Simulation summary

- V_Si near the interface of HfO2-capped SiO2 on Si(110), 2.7 Å into the Si from interface 4, the lower (110) face of Si against SiO2, at a site bonded to 4 Si: DFT-HSE06 (remark: one site in one model) net spin moment (charge state +2) 0.00 μB, shortest distance across the vacancy, Si-Si (charge state +2) 2.76 Å
- α-quartz O2Si (#154), tin incorporated on the silicon sublattice next to copper at an interstitial site, charge 0, spin 1/2, about C1 symmetry, nucleus: O with 2 Si at 1.61 to 1.62 Å, 3.2 Å from the atom with the most spin: DFT-HSE06 (remark: this charge is never the stable one) isotropic ¹⁷O hyperfine coupling a -33.6 MHz, axial ¹⁷O hyperfine coupling b (A∥ = a + 2b) -3.59 MHz, quadrupole coupling eQVzz/h of ¹⁷O -5.61 MHz, field-gradient asymmetry η 0.21, net spin on the atom (in its Voronoi cell) 0.056 electrons, net s spin on the atom (in its PAW sphere) 0.004 electrons
- isolated Al adatom on Ag(111) under 3% biaxial tensile strain: r2SCAN+rVV10 distance to the nearest Ag atom (at the easiest hop's saddle) 2.46 Å, height above the clean surface's outermost atom (at the easiest hop's saddle) 1.67 Å, Bader charge (at the easiest hop's saddle) 0.85 e, magnitude of its Hirshfeld spin moment (at the easiest hop's saddle) 0.00 μB
- oxidation of the Si-Si bond in the SiH3-SiH3 cluster (a model for silicon) by the HO2⁻ anion in aqueous medium, 1 further explicit water, etchant at 1 mol/L, an alternative to the lowest path found, multistep oxidation: ωB97M-V/C-PCM//B3LYP-D4 (remark: this method missed its lab check; with so few waters the barrier may be far off) Gibbs energy barrier at 25 °C (largest rise from the reactants or any minimum reached first) 36.1 kJ/mol
- α-Al2O3, hafnium incorporated on the aluminum sublattice next to a missing aluminum atom, charge -1, spin 1/2, about C1 symmetry, nucleus: Al with 6 O at 1.88 to 1.94 Å, part of the defect, 3.66 Å from the atom with the most spin: r2SCAN on HSE06 geometries quadrupole coupling eQVzz/h of ²⁷Al 3.77 MHz, net spin on the atom (in its Voronoi cell) 0.000 electrons
- gaseous RuO(CH2CHCHCH2)(CO)2: r2SCAN-D4//ωB97X-D3(BJ) energy of the triplet relative to the singlet 31.5 kJ/mol
- cubic AlSc (#221), vacancy-assisted cadmium migration, substitutional on the Sc site, paired with V_Sc: PBEsol on r2SCAN geometries (remark: not checked against measurements) solute-vacancy binding energy (positive if they attract) 0.08 eV
- wurtzite GaN (P63mc), interstitial N next to interstitial N, charge +1, C1 symmetry, atom: one of the defect's two N, with 2 N and 1 Ga as neighbours: DFT-r2SCAN single-atom (Einstein) wavenumber (stiffest axis, with all other atoms held) 1046 cm-1, single-atom (Einstein) wavenumber (middle axis, with all other atoms held) 862 cm-1, single-atom (Einstein) wavenumber (softest axis, with all other atoms held) 334 cm-1
- amorphous In-Zn oxide (In:Zn = 1:2), O atom (bonded to 2 In and 2 Zn; 3.08 Å from the defect) at interstitial H (charge +1; as a hydroxyl; nearest metals Zn at 2.3 Å, Zn at 2.5 Å, Zn at 2.5 Å, In at 2.6 Å and Zn at 2.7 Å): DFT-r2SCAN (remark: not checked against measurements; a learned potential made the glass; without the cell's charged background, about 0.2 eV higher per unit of positive charge; with the core hole its sign may differ) initial-state O 1s binding-energy shift (relative to its element's mean in the defect-free film) -0.60 eV, initial-state O 1s binding-energy shift (relative to the same atom without the defect) 0.00 eV
- zinc-blende GeSi (F-43m), C on Si's site, ordered model, neutral: PBEsol (partly with r2SCAN force constants) + T-matrix (remark: not checked against measurements; the real, disordered material conducts heat much less well) lowest resonant phonon-scattering frequency (sharp or broad, from the scattering phase shifts) 4.4 THz
- Al2MgO4 spinel (#227), iron at an interstitial site: DFT-r2SCAN (remark: a lower state may be missing) local moment on the Fe atom (charge +2, in its PAW sphere) 3.54 μB, local moment on the Fe atom (charge +1, in its PAW sphere) 2.79 μB, local moment on the Fe atom (charge 0, in its PAW sphere) 1.91 μB, local moment on the Fe atom (charge -1, in its PAW sphere) 1.08 μB
- As dangling bond backed by two Ga and one As, near the Al2O3/As-terminated GaAs(001) interface, 1.2 Å into the GaAs from interface 1, the upper As-terminated (001) face of GaAs against Al2O3, total charge 0, reaction: As• + HF → As-F + H: DFT-r2SCAN (remark: one path at one site in one model; the released atom ends up bonded, not free; an end point may not be fully relaxed; more than one step, with one saddle converged; the path dips below its start; only H's modes are counted; not checked against measurements) zero-point correction to the forward barrier (with hydrogen) -0.211 eV, zero-point correction to the forward barrier (with deuterium) -0.150 eV, zero-point correction to the reverse barrier (with hydrogen) -0.078 eV, zero-point correction to the reverse barrier (with deuterium) -0.055 eV, zero-point correction to the reaction energy (with hydrogen) -0.134 eV, zero-point correction to the reaction energy (with deuterium) -0.094 eV